Simulation summary

formula  space group  theory  result
La7RuPt4  Cm, monoclinic  r2SCAN  resistivity × MFP, worst axis 31.7 ×10⁻¹⁶ Ω m²
C8H5BrO3  P21/c, monoclinic  r²SCAN+rVV10  electron DOS mass mde 7.2 m₀; effective density of states for electrons at room temperature 4.8e+20 per cm³; ΔE to next CB 0.00 eV; hole eff. mass 8.8 m₀; mh* (DOS) 8.4 m₀; effective density of states in the valence band at room temperature 6.1e+20 per cm³